RPBE ΔSCF on r2SCAN+rVV10 geometries predicts that a surface Al atom (bonded to 9 Al, and to C of the adsorbate; level with the adsorbate-free surface's top heavy atom) beside the adsorbed product of the step CCTBA → CO* + C11H10Co2O5* (CCTBA dissociates at its Co-C bond) on bare Al(111) (coverage 0.91 per nm²) (remark: its lab check passed, but had no case like this; the product may have lower forms) has an Al 2p3/2 core-level binding energy (CLBE, Fermi-level reference, aligned to one measured peak) of 72.91 eV and an aluminum 2p3/2 core-electron binding energy shift (ΔCEBE) from the same level in the substrate of 0.27 eV.
HSE06 ΔSCF on r2SCAN+rVV10 geometries predicts that an Al atom (bonded to 3 C, and to O of the surface) of intact adsorbed Al(iBu)3 on hydroxylated (0001) surface of α-Al$_2$O$_3$ with a bridging OH density of 15.3 nm⁻² (adsorbed at a surface density of 0.73 × 10¹⁴ per cm²) (remark: its lab check passed, but had no case like this; its calibration, in a metal, may not carry over) has an Al 2p3/2 binding energy (referenced to the vacuum level of the adsorbate-free surface, calibrated to one measured line) of 76.60 eV.
HSE06 ΔSCF on r2SCAN+rVV10 geometries predicts that a surface Al atom (bonded to 3 N, and to Cl of the adsorbate; 1.7 Å below the adsorbate-free surface's top heavy atom) beside reacted SiMe3Cl (split into C3H9Si (on F) and Cl (on Al)) on AlN(0001) surface with three F atoms per four surface Al atoms (adsorbed at a surface density of 1.00 × 10¹⁴ per cm²) (remark: its lab check passed, but had no case like this; the slab has an unscreened polarization field; the slab's own field lowers the top's lines by roughly 0.55 eV against the substrate's; its calibration, in a metal, may not carry over; other products may be lower) has an Al 2p3/2 binding energy (referenced to the vacuum level of the adsorbate-free surface, calibrated to one measured line) of 79.96 eV.